Computed values

formula & system & theory & remark & result \\
\hline
Rh(C2H4)2Cp adsorbed on Rh(211) precovered with 11.2 H per nm² & 1.78 nm² cell & rev-vdW-DF2 & - & shortest Rh(adsorbate)–Rh(surface) bond length 2.64 Å; shortest C–Rh bond length between adsorbate and surface 2.10 Å; d$_{max}$(Rh-C) within the adsorbate 2.30 Å; longest intra-adsorbate C-C bond length 1.49 Å \\
Rh(CH$_{2}$CHCH$_{2}$)(CO)$_{2}$ adsorbed on a MnP-type RhSi(011) slab (axes b < a < c), Si-terminated and precovered with 20.2 Rh per nm² & surface cell area 1.58 nm² & rev-vdW-DF2 & an adsorbed state may be short-lived; it may split as it lands & shortest Rh(adsorbate)–Rh(surface) bond length 2.62 Å; shortest C–Rh bond length between adsorbate and surface 1.97 Å; shortest O–Rh bond length between adsorbate and surface 2.16 Å; d$_{max}$(Rh-C) within the adsorbate 2.29 Å; longest intra-adsorbate C-C bond length 1.46 Å; d$_{max}$(C-O) within the adsorbate 1.25 Å \\